First-principles data

r2SCAN ΔSCF gives the Hᵢ-Oᵢ complex in indium gallium zinc oxide InGaZnO₄ (#10) (Ga and Zn ordered in rows, charge -1, atom: Ga with 6 O at 1.92 to 2.11 Å, 1.9 Å from the defect) (remark: such values missed their lab check, which had only other elements) an EB(Ga 2p) − EB(Ga 2p, perfect crystal) of -0.67 eV, a Ga 2p BE shift due to initial-state effects, relative to the perfect lattice of -0.70 eV and a core-hole screening component of the gallium 2p XPS chemical shift vs. the defect-free crystal of 0.03 eV.

r2SCAN ΔSCF gives a Ga atom (with a share of the trapped electrons; neighbours O at 1.94, 1.97, 1.97 and 2.09 Å; nearest metal Ga at 2.41 Å; 2.52 Å from the defect) at interstitial H (charge -1; as a hydroxyl; nearest metals Ga at 2.5 Å, Ga at 2.5 Å, Zn at 2.9 Å, Ga at 3.0 Å and Ga at 3.2 Å) in amorphous Ga-Zn oxide (Ga:Zn = 2:1) (remark: not checked against measurements; a learned potential made the glass; metals trap two of the electrons, and in HSE06 such forms are almost never as stable as charge +1; includes a lasting rearrangement of the glass; without the cell's charged background, about 0.2 eV higher per unit of positive charge) a Ga 2p XPS binding energy shift vs. the mean over Ga atoms in the defect-free film of -0.42 eV.

PBEsol ΔSCF on r2SCAN geometries predicts that Ga on Sn's site next to Ta on Sn's site in rutile SnO2 (P42/mnm) (charge 0, atom: Ga with 6 O at 1.97 to 2.16 Å, part of the defect) (remark: such values missed their lab check, which had only other elements) has a Ga 2p XPS chemical shift vs. Ga on the Sn site (q = -1) of 0.70 eV.

HSE06 ΔSCF on r2SCAN geometries gives a Ga atom (with a share of the trapped electrons; neighbours O at 1.90, 1.90 and 1.95 Å; nearest metal In at 2.60 Å; 2.38 Å from the defect) at interstitial H (charge -1; as a hydroxyl; nearest metals Ga at 2.4 Å, In at 2.5 Å, Ga at 2.8 Å, Ga at 2.9 Å and In at 3.0 Å) in amorphous multicomponent oxide with In, Ga and Zn cations in a mole ratio of 1:2:1 (remark: not checked against measurements; a learned potential made the glass; it may ionize in a larger cell; metals trap two of the electrons, and in HSE06 such forms are almost never as stable as charge +1; includes a lasting rearrangement of the glass; without the cell's charged background, about 0.2 eV higher per unit of positive charge) a Ga 2p XPS binding energy shift vs. the mean over Ga atoms in the defect-free film of -1.01 eV.

LAK ΔSCF on r2SCAN geometries predicts that a Ga atom (with a share of the trapped electrons; neighbours O at 1.82, 1.94 and 2.02 Å; nearest metal Zn at 2.34 Å; 2.41 Å from the defect) at interstitial H (charge -1; as a hydroxyl; nearest metals Ga at 2.4 Å, In at 2.7 Å, In at 2.7 Å, In at 2.8 Å and In at 2.8 Å) in amorphous multicomponent oxide with In, Ga and Zn cations in a mole ratio of 2:1:1 (remark: not checked against measurements; a learned potential made the glass; metals trap two of the electrons, and in HSE06 such forms are almost never as stable as charge +1; without the cell's charged background, about 0.2 eV higher per unit of positive charge) has a Ga 2p XPS binding energy shift vs. the mean over Ga atoms in the defect-free film of -0.59 eV.

LAK ΔSCF on r2SCAN geometries gives a Ga atom (with a share of the trapped electrons; neighbours O at 1.92, 1.97 and 1.98 Å; nearest metal Ga at 2.54 Å; 2.86 Å from the defect) at interstitial H (charge -1; as a hydroxyl; nearest metals Zn at 2.4 Å, Ga at 2.4 Å, Ga at 2.9 Å, Ga at 3.1 Å and Ga at 3.6 Å) in amorphous gallium-zinc oxide (5:1 Ga:Zn) (remark: not checked against measurements; a learned potential made the glass; metals trap two of the electrons, and in HSE06 such forms are almost never as stable as charge +1; includes a lasting rearrangement of the glass; without the cell's charged background, about 0.2 eV higher per unit of positive charge) a Ga 2p XPS binding energy shift vs. the mean over Ga atoms in the defect-free film of -0.96 eV.

PBEsol ΔSCF on r2SCAN geometries gives the C_O-Hᵢ complex in beta-Ga₂O₃ (#12) (charge +1, on the O site with 3 Ga at 1.84 to 1.94 Å, atom: Ga with 5 O at 1.95 to 2.23 Å and 1 C at 1.98 Å, 2.0 Å from the defect) (remark: such values missed their lab check, which had only other elements) a gallium 2p core-electron binding energy minus its value at the same site in the defect-free lattice of -0.15 eV and a Ga 2p binding energy minus its site-averaged value in the defect-free lattice of -0.22 eV.

PBEsol ΔSCF on r2SCAN geometries gives interstitial O in zinc-blende GaAs (F-43m) (charge 0, atom: Ga with 1 O at 1.83 Å and 3 As at 2.42 to 2.43 Å, 1.8 Å from the defect) (remark: such values missed their lab check, which had only other elements; one k-point can split like atoms by about 0.3 eV; it probably gave Ga-O's shift in GaAs the wrong sign) an EB(Ga 2p) − EB(Ga 2p, perfect crystal) of -0.21 eV.

PBEsol ΔSCF on HSE06 geometries predicts that a Ga atom (bonded to 4 O at 1.85 to 2.00 Å; 1.8 Å from the defect's centre; 0.8 Å into the amorphous Al2O3 from the interface) at an O vacancy with added 2 H (charge +4; 0.7 Å into the amorphous InGa3Zn2O8 from the interface) in a stack of Al₂O₃ on InGa₃Zn₂O₈ (both amorphous) (remark: atoms' shifts narrowly missed their lab check; one small model of the interface; includes a wider rearrangement of the stack; the passivant doesn't stay bonded at the defect; includes this model's interface dipole) has a Ga 2p core-level shift with respect to the mean binding energy in the interior of a-InGa₃Zn₂O₈ without the defect of 1.48 eV, an initial-state Ga 2p CLS vs. the mean line of the defect-free a-InGa₃Zn₂O₈ interior of 1.39 eV and a core-hole relaxation contribution to the Ga 2p chemical shift vs. the defect-free a-InGa₃Zn₂O₈ interior average of 0.09 eV.

r2SCAN ΔSCF gives a Ga atom (neighbours O at 1.78, 1.82, 1.86 and 1.88 Å; nearest metal Ga at 3.07 Å; 2.3 Å from the defect) at interstitial H (charge +1; as a hydroxyl; nearest metals Ga at 2.3 Å, Zn at 2.4 Å, Zn at 2.7 Å, Zn at 2.7 Å and Ga at 3.2 Å) in amorphous multicomponent oxide with In, Ga and Zn cations in a mole ratio of 1:3:2 (remark: not checked against measurements; a learned potential made the glass; without the cell's charged background, about 0.2 eV higher per unit of positive charge) a Ga 2p XPS binding energy shift vs. the mean over Ga atoms in the defect-free film of 0.38 eV.

HSE06 ΔSCF on r2SCAN geometries predicts that the Ga_Si-Ge_Si complex in diamond cubic Si (charge -1, atom: Ga with 3 Si at 2.38 Å and 1 Ge at 2.42 Å, part of the defect) (remark: such values missed their lab check, which had only other elements; one k-point can split like atoms by about 0.3 eV) has a Ga 2p XPS chemical shift vs. Ga on the Si site (q = -1) of 0.03 eV.

HSE06 ΔSCF gives a Ga atom (bonded to 4 N at 1.95 to 1.96 Å; 1.6 Å into the Al0.25Ga0.75N from the interface at the Ga face (0001) of GaN) in a stack of pseudomorphic Al0.25Ga0.75N on GaN(0001) (remark: atoms' shifts narrowly missed their lab check; one small model of the interface; the alloy is an ordered stand-in; includes this model's interface dipole) a ΔEB(Ga 2p) referenced to the average line position inside the GaN of 0.12 eV.

HSE06 ΔSCF on r2SCAN geometries gives a Ga atom (with a share of the trapped electrons; neighbours O at 1.88, 1.91 and 1.95 Å; nearest metal Ga at 2.56 Å; 1.7 Å from the defect) at an O vacancy (charge 0; the missing O was bonded to 1 In and 2 Ga; nearest metals Ga at 1.7 Å, Ga at 1.7 Å, In at 2.5 Å, In at 2.9 Å and Ga at 3.2 Å) in amorphous indium-gallium oxide (1:1 In:Ga) (remark: not checked against measurements; a learned potential made the glass) a Ga 2p XPS binding energy shift vs. the mean over Ga atoms in the defect-free film of -0.60 eV.

r2SCAN ΔSCF gives a Ga atom (with a share of the trapped electrons; neighbours O at 1.88, 1.88 and 1.90 Å; nearest metal In at 2.77 Å; 1.32 Å from the defect) at an O vacancy (charge 0; the missing O was bonded to 2 In, 1 Ga and 1 Zn; nearest metals Ga at 1.3 Å, In at 2.0 Å, In at 2.4 Å, Zn at 2.5 Å and In at 3.5 Å) in amorphous In-Ga-Zn oxide (In:Ga:Zn = 4:1:1) (remark: not checked against measurements; a learned potential made the glass) a Ga 2p XPS binding energy shift vs. the mean over Ga atoms in the defect-free film of -0.09 eV.

HSE06 ΔSCF on r2SCAN geometries predicts that a Ga atom (neighbours O at 1.77, 1.84 and 1.88 Å; H at 1.65 Å; nearest metal Zn at 2.66 Å; 1.65 Å from the defect) at an O vacancy holding two H (charge 0; as two H on metals; the missing O was bonded to 2 Ga and 2 Zn; nearest metals Ga at 1.9 Å, Zn at 2.3 Å, Zn at 2.7 Å, Zn at 3.0 Å and Ga at 3.0 Å) in amorphous gallium-zinc oxide (1:1 Ga:Zn) (remark: not checked against measurements; a learned potential made the glass) has a Ga 2p XPS binding energy shift vs. the mean over Ga atoms in the defect-free film of -0.49 eV.

LAK ΔSCF on r2SCAN geometries predicts that a Ga atom (neighbours O at 1.85, 1.91 and 1.91 Å; H at 1.60 Å; nearest metal Zn at 2.84 Å; 1.6 Å from the defect) at an O vacancy holding one H (charge +1; as H on metal; the missing O was bonded to 1 Ga and 3 Zn; nearest metals Ga at 1.7 Å, Zn at 2.1 Å, Zn at 2.4 Å, Zn at 2.8 Å and Zn at 3.3 Å) in amorphous multicomponent oxide with In, Ga and Zn cations in a mole ratio of 1:3:6 (remark: not checked against measurements; a learned potential made the glass; without the cell's charged background, about 0.2 eV higher per unit of positive charge) has a Ga 2p XPS binding energy shift vs. the mean over Ga atoms in the defect-free film of 0.45 eV.

r2SCAN ΔSCF on HSE06 geometries predicts that a Ga atom (bonded to 3 As at 2.43 to 2.46 Å; 1.1 Å into the In0.5Ga0.5As from the interface) in a stack of Al2O3 on In0.5Ga0.5As(110) (remark: atoms' shifts narrowly missed their lab check; one small model of the interface; the alloy is an ordered stand-in) has a ΔEB(Ga 2p) referenced to the average line position inside the In₀.₅Ga₀.₅As of 0.30 eV.

LAK ΔSCF on r2SCAN geometries predicts that a Ga atom (with a share of the trapped electrons; neighbours O at 2.01, 2.03 and 2.05 Å; nearest metal Zn at 2.62 Å; 1.45 Å from the defect) at an O vacancy (charge 0; the missing O was bonded to 1 In, 1 Ga and 1 Zn; nearest metals Ga at 1.4 Å, Zn at 1.5 Å, In at 2.8 Å, Ga at 3.3 Å and Zn at 3.5 Å) in amorphous In-Ga-Zn oxide (In:Ga:Zn = 1:1:4) (remark: not checked against measurements; a learned potential made the glass) has a Ga 2p XPS binding energy shift vs. the mean over Ga atoms in the defect-free film of -0.36 eV.

r2SCAN ΔSCF on HSE06 geometries predicts that a Ga atom (bonded to 6 O at 1.89 to 2.12 Å; 1.9 Å into the β-Ga2O3 from the interface) in a stack of SiO₂ (amorphous) on Ga₂O₃(001) (β phase) (remark: atoms' shifts narrowly missed their lab check; one small model of the interface) has a Ga 2p CLS vs. the average BE in the β-Ga₂O₃ interior of 0.36 eV.

HSE06 ΔSCF on r2SCAN geometries gives a Ga atom (with a share of the trapped electrons; neighbours O at 1.82, 1.88 and 2.00 Å; H at 1.55 Å; nearest metal Ga at 2.76 Å; 1.55 Å from the defect) at an O vacancy holding one H (charge -1; as H on metal; the missing O was bonded to 1 In and 2 Ga; nearest metals Ga at 1.7 Å, Ga at 1.9 Å, In at 2.0 Å, In at 3.2 Å and Ga at 3.2 Å) in amorphous indium-gallium oxide (3:1 In:Ga) (remark: not checked against measurements; a learned potential made the glass; it may ionize in a larger cell; metals trap two of the electrons, and in HSE06 such forms are almost never as stable as charge +1; without the cell's charged background, about 0.2 eV higher per unit of positive charge) a Ga 2p XPS binding energy shift vs. the mean over Ga atoms in the defect-free film of -0.17 eV.

r2SCAN ΔSCF on HSE06 geometries predicts that a Ga atom (bonded to 4 N at 1.94 to 1.97 Å; 4.9 Å from the defect's centre; 5.9 Å into the GaN from the interface at the Ga face (0001) of GaN) at interstitial H (charge -1; 5.2 Å into the GaN from the interface at the Ga face (0001) of GaN) in a stack of SiO₂/GaN (polar faces) (remark: atoms' shifts narrowly missed their lab check; one small model of the interface) has a Ga 2p BE shift (reference: mean line position inside defect-free GaN) of -0.31 eV.

HSE06 ΔSCF on r2SCAN geometries predicts that a Ga atom (neighbours O at 1.84, 1.90, 1.94, 1.96 and 2.03 Å; nearest metal Ga at 2.92 Å; 2.51 Å from the defect) at interstitial H (charge +1; as a hydroxyl; nearest metals Ga at 2.5 Å, Ga at 2.5 Å, Ga at 2.7 Å, Ga at 2.7 Å and Ga at 2.8 Å) in amorphous multicomponent oxide with In, Ga and Zn cations in a mole ratio of 1:4:1 (remark: not checked against measurements; a learned potential made the glass; without the cell's charged background, about 0.2 eV higher per unit of positive charge) has a Ga 2p XPS binding energy shift vs. the mean over Ga atoms in the defect-free film of 0.30 eV.

LAK ΔSCF on r2SCAN geometries gives a Ga atom (with a share of the trapped electrons; neighbours O at 1.84, 1.84 and 1.94 Å; nearest metal In at 2.70 Å; 3.44 Å from the defect) at interstitial H (charge -1; as a hydroxyl; nearest metals In at 2.6 Å, In at 2.8 Å, Ga at 2.9 Å, Ga at 3.0 Å and Ga at 3.4 Å) in amorphous indium-gallium oxide (1:2 In:Ga) (remark: not checked against measurements; a learned potential made the glass; metals trap two of the electrons, and in HSE06 such forms are almost never as stable as charge +1; without the cell's charged background, about 0.2 eV higher per unit of positive charge) a Ga 2p XPS binding energy shift vs. the mean over Ga atoms in the defect-free film of -0.51 eV.